First-principles data

We ran HSE06 on r2SCAN geometries on a Ga atom (bonded to 4 O at 1.82 to 1.87 Å) in amorphous phase of In-Ga-Zn-O with 3:1:2 cation stoichiometry (defect-free, quenched sample 3) (remark: such values missed their lab check; a learned potential made the glass) and found that its ⁷¹Ga NMR quadrupolar coupling parameter C_Q is 14.3 MHz.
When a Ga atom (bonded to 4 O; 3.71 Å from the defect) at an O vacancy (charge +2; the missing O was bonded to 2 In and 2 Zn; nearest metals In at 2.2 Å, Zn at 2.2 Å, Zn at 2.2 Å, In at 2.3 Å and Zn at 3.6 Å) in amorphous phase of In-Ga-Zn-O with 5:1:6 cation stoichiometry is calculated with HSE06 on r2SCAN geometries (remark: such values missed their lab check; a learned potential made the glass; includes a lasting rearrangement of the glass), the ⁷¹Ga NMR quadrupolar coupling parameter C_Q is 35.0 MHz.
When a Ga atom (bonded to 4 O; 3.97 Å from the defect) at interstitial H (charge -1; as H on metal; nearest metals Zn at 1.6 Å, In at 2.1 Å, Zn at 2.8 Å, In at 3.0 Å and Ga at 3.3 Å) in amorphous-phase InGaZnO$_{4}$ is calculated with HSE06 on r2SCAN geometries (remark: such values missed their lab check; a learned potential made the glass; usually not the lowest form at this charge), the ⁷¹Ga NMR quadrupolar coupling parameter C_Q is 6.4 MHz.
We ran LAK on r2SCAN geometries on a Ga atom (bonded to 5 O at 1.88 to 2.05 Å) in amorphous In-Ga-Zn oxide (In:Ga:Zn = 1:3:6) (defect-free, quenched sample 2) (remark: such values missed their lab check; a learned potential made the glass) and found that its ⁷¹Ga NMR quadrupolar coupling parameter C_Q is 17.5 MHz.
When a Ga atom (bonded to 4 O; 2.81 Å from the defect) at interstitial H (charge -1; as H on metal; nearest metals Zn at 1.7 Å, Zn at 1.7 Å, Zn at 2.8 Å, Ga at 2.8 Å and Zn at 3.1 Å) in amorphous GaZnO_x (Ga/Zn = 1/2) is calculated with HSE06 on r2SCAN geometries (remark: such values missed their lab check; a learned potential made the glass; usually not the lowest form at this charge), the ⁷¹Ga NMR quadrupolar coupling parameter C_Q is 30.7 MHz.
We ran HSE06 on r2SCAN geometries on a Ga atom (bonded to 4 O; 2.88 Å from the defect) at an O vacancy holding two H (charge +2; as one H on metal and a hydroxyl; the missing O was bonded to 3 In; nearest metals In at 2.1 Å, In at 2.5 Å, Zn at 2.8 Å, In at 2.9 Å and Zn at 3.4 Å) in amorphous In-Ga-Zn oxide (In:Ga:Zn = 4:2:3) (remark: such values missed their lab check; a learned potential made the glass; the sign means little, as η is near 1) and found that its ⁷¹Ga NMR quadrupolar coupling parameter C_Q is -21.3 MHz.
We ran r2SCAN with semicore states on a Ga atom (bonded to 4 O at 1.80 to 1.92 Å) in amorphous phase of In-Ga-Zn-O with 1:1:2 cation stoichiometry (defect-free, quenched sample 1) (remark: such values missed their lab check; a learned potential made the glass) and found that its ⁷¹Ga NMR quadrupolar coupling parameter C_Q is 19.3 MHz.
We ran LAK on r2SCAN geometries on a Ga atom (bonded to 4 O at 1.81 to 1.88 Å) in amorphous phase of In-Ga-Zn-O with 10:1:1 cation stoichiometry (defect-free, quenched sample 1) (remark: such values missed their lab check; a learned potential made the glass; the sign means little, as η is near 1) and found that its ⁷¹Ga NMR quadrupolar coupling parameter C_Q is 14.9 MHz.
When a Ga atom (neighbours O at 1.93, 1.97, 1.98, 2.02 and 2.34 Å; H at 1.62 Å; nearest metal Ga at 2.83 Å; 1.62 Å from the defect) at interstitial H (charge -1; as H on metal; nearest metals Ga at 1.6 Å, Ga at 2.2 Å, Ga at 3.2 Å, Ga at 3.3 Å and In at 3.4 Å) in amorphous phase of In-Ga-Zn-O with 1:4:1 cation stoichiometry is calculated with HSE06 on r2SCAN geometries (remark: such values missed their lab check; a learned potential made the glass; usually not the lowest form at this charge; includes a lasting rearrangement of the glass; the sign means little, as η is near 1), the ⁷¹Ga NMR quadrupolar coupling parameter C_Q is 24.0 MHz and the electric field gradient asymmetry parameter is 0.95.
We ran r2SCAN meta-GGA on a Ga atom (with a share of the trapped electrons; neighbours O at 1.92, 1.97 and 1.98 Å; nearest metal Ga at 2.54 Å; 2.86 Å from the defect) at interstitial H (charge -1; as a hydroxyl; nearest metals Zn at 2.4 Å, Ga at 2.4 Å, Ga at 2.9 Å, Ga at 3.1 Å and Ga at 3.6 Å) in amorphous GaZnO_x (Ga/Zn = 5/1) (remark: such values missed their lab check; a learned potential made the glass; metals trap two of the electrons, and in HSE06 such forms are almost never as stable as charge +1; includes a lasting rearrangement of the glass) and found that its ⁷¹Ga NMR quadrupolar coupling parameter C_Q is -26.8 MHz and its electric field gradient asymmetry parameter is 0.71.
We ran r2SCAN meta-GGA on a Ga atom (bonded to 4 O; 3.96 Å from the defect) at an O vacancy (charge 0; the missing O was bonded to 4 Zn; nearest metals Zn at 1.6 Å, Zn at 1.7 Å, Zn at 1.7 Å, Zn at 1.9 Å and Zn at 3.7 Å) in amorphous GaZnO_x (Ga/Zn = 1/5) (remark: such values missed their lab check; a learned potential made the glass) and found that its ⁷¹Ga NMR quadrupolar coupling parameter C_Q is 23.5 MHz and its electric field gradient asymmetry parameter is 0.44.
When a Ga atom (bonded to 4 O; 3.56 Å from the defect) at an O vacancy (charge +2; the missing O was bonded to 1 In, 1 Ga and 2 Zn; nearest metals Zn at 1.9 Å, In at 2.4 Å, Zn at 2.8 Å, Ga at 2.8 Å and Ga at 3.6 Å) in amorphous In-Ga-Zn oxide (In:Ga:Zn = 2:1:1) is calculated with r2SCAN meta-GGA (remark: such values missed their lab check; a learned potential made the glass; includes a lasting rearrangement of the glass), the ⁷¹Ga NMR quadrupolar coupling parameter C_Q is -13.7 MHz and the electric field gradient asymmetry parameter is 0.75.